Simulation summary

hybrid DFT (HSE06) gives monoclinic ZrCuKTe3 (P21/m) (temperature: 300) a κ_L along c at 300 K (HSE06, phonon BTE) of 0.59 W/m-K.
hybrid DFT (HSE06) predicts that CaV2O6 (C2/m) (temperature: 300) has a κ_L along c at 300 K (HSE06, phonon BTE) of 3.15 W/m-K.
hybrid DFT (HSE06) gives tetragonal ZnCa2N2 (I4/mmm) (temperature: 300) a κ_L along c at 300 K (HSE06, phonon BTE) of 13.84 W/m-K.
hybrid DFT (HSE06) predicts that SrPd3O6 (Cmmm) (temperature: 300) has a κ_L along c at 300 K (HSE06, phonon BTE) of 52.09 W/m-K.
hybrid DFT (HSE06) gives corundum-type Ta2Mg4O9 (temperature: 300) a κ_L along c at 300 K (HSE06, phonon BTE) of 7.93 W/m-K.
hybrid DFT (HSE06) predicts that orthorhombic Pb3GeO8 (Immm) (temperature: 300) has a κ_L along c at 300 K (HSE06, phonon BTE) of 7.55 W/m-K.
HSE06+D3 gives trigonal Al2CS (P-3m1) (temperature: 300) a κ_L along c at 300 K (HSE06, phonon BTE) of 6.10 W/m-K.
hybrid DFT (HSE06) predicts that tetragonal ordered Mg0.5Hg0.25Cd0.25S (I-42m) (temperature: 300) has a κ_L along c at 300 K (HSE06, phonon BTE) of 2.94 W/m-K.